WC run on Hf3WO8 (space group Pmmm, no. 47), +3% biaxial strain in the (001) plane, other dimensions held (remark: doubtful: the average over energy may be far from the value at the Fermi level itself, and can even change the other way) finished: density of states within about 0.4 eV of the Fermi energy = 0.414 states/eV per atom
rVV10 run on Hf3TaSe7Te (space group P3m1), -1.5% uniaxial strain along [0001] finished: density of states within about 0.4 eV of the Fermi energy = 0.291 states/eV per atom, elastic strain energy = 0.839 meV atom⁻¹, uniaxial stress (tension positive) = -0.707 GPa
r2SCAN run on MnRhSb6 (space group C2/m, no. 12) finished: density of states within about 0.4 eV of the Fermi energy = 0.342 states/eV per atom, spin polarization near the Fermi level = -73.03 %, highest spin magnetic moment among all atomic sites = 2.545 μ_B
r2SCAN run on B13N2 (space group R-3m, no. 166) finished: density of states within about 0.4 eV of the Fermi energy = 0.179 states/eV per atom
optB88-vdW run on Pb8SnSiGe2 (space group I4/mmm) finished: density of states within about 0.4 eV of the Fermi energy = 0.401 states/eV per atom
r2SCAN run on TiHfCN (space group Pm), +1.6% uniaxial strain along [001], other dimensions held finished: density of states within about 0.4 eV of the Fermi energy = 0.294 states/eV per atom, elastic strain energy = 4.173 meV atom⁻¹, uniaxial stress (tension positive) = 7.750 GPa
optB86b-vdW run on Na5LiSe6 (space group P-62m), at 3 GPa (remark: doubtful: the k-mesh, or the interpolation on it, may be too coarse) finished: density of states within about 0.4 eV of the Fermi energy = 0.289 states/eV per atom
PBE+D3(BJ) run on ordered W0.75Mo0.25Te2 (space group Pm, no. 6), +3% biaxial strain in the (001) plane finished: density of states within about 0.4 eV of the Fermi energy = 0.349 states/eV per atom, elastic strain energy = 21.30 meV atom⁻¹, half-trace of the in-plane stress tensor (compression negative) = 4.640 GPa
PBEsol run on TaRuSi (space group Ima2, no. 46), +2% biaxial strain in the (001) plane, other dimensions held finished: density of states within about 0.4 eV of the Fermi energy = 0.708 states/eV per atom, elastic strain energy = 18.96 meV atom⁻¹, half-trace of the in-plane stress tensor (compression negative) = 10.34 GPa
r2SCAN run on RuCuAl4 (space group P2_1/m, no. 11), +3% uniaxial strain along [001] finished: density of states within about 0.4 eV of the Fermi energy = 0.387 states/eV per atom
LDA run on Ge3C2S2 (space group P3, no. 143), +1% biaxial strain in the (0001) plane finished: density of states within about 0.4 eV of the Fermi energy = 0.176 states/eV per atom
PBE run on ordered Ta2.5Nb2.5Ge3 (space group Cm, no. 8), +2.4% shear strain between [010] and [100] finished: density of states within about 0.4 eV of the Fermi energy = 0.393 states/eV per atom
PBE run on Be12Pt (space group I4/mmm, no. 139) finished: density of states within about 0.4 eV of the Fermi energy = 0.149 states/eV per atom
PBE+D3(BJ) run on Fe4AsPCl2 (space group P4mm, no. 99), +3% biaxial strain in the (001) plane finished: density of states within about 0.4 eV of the Fermi energy = 0.719 states/eV per atom, spin polarization near the Fermi level = -14.56 %, highest spin magnetic moment among all atomic sites = 2.339 μ_B, half-trace of the in-plane stress tensor (compression negative) = 4.244 GPa
PBEsol run on Si3Sb4 (space group P6_3/m, no. 176), -3% uniaxial strain along [1-100] (remark: doubtful) finished: density of states within about 0.4 eV of the Fermi energy = 0.273 states/eV per atom
LAK run on CrMnPGe (space group Cm, no. 8), -3% uniaxial strain along [100] (remark: doubtful) finished: density of states within about 0.4 eV of the Fermi energy = 0.432 states/eV per atom, highest spin magnetic moment among all atomic sites = 2.620 μ_B